At the ωB97M-V//ωB97X-D3(BJ) level, gaseous Cr(C6H6)⁻ (in loosely held pieces, anion of: (benzene)chromium) shows a ground-state spin multiplicity of 6.
According to ωB97M-V//ωB97X-D3(BJ), gaseous Ru(NH2)2Cl2(CO)2 has a ground-state spin multiplicity of 1.
According to ωB97M-V//ωB97X-D3(BJ), gaseous Fe(CO)3(py)⁻ (anion of: tricarbonyl(pyridine)iron) (remark: spin-contaminated) has a ground-state spin multiplicity of 2.
At the ωB97M-V//ωB97X-D3(BJ) level, gaseous Co(OAc)3⁺ (cation of: tris(acetato)cobalt) shows a ground-state spin multiplicity of 2.
At the ωB97M-V//ωB97X-D3(BJ) level, gaseous Ru(OH)F4I (remark: spin-contaminated) shows a ground-state spin multiplicity of 3.
At the ωB97M-V//ωB97X-D3(BJ) level, gaseous RuO(CH3O)F3 shows a ground-state spin multiplicity of 1.
According to ωB97M-V//ωB97X-D3(BJ), gaseous Cu(MeCp)2⁺ (cation of: bis(methylcyclopentadienyl)copper) (remark: a ground state's spin is unsure) has a ground-state spin multiplicity of 3.
According to ωB97M-V//ωB97X-D3(BJ), gaseous W(CH3C(CH2)(CH3)N)((CH3)3CN)(N(CH3)2)2 has a ground-state spin multiplicity of 2.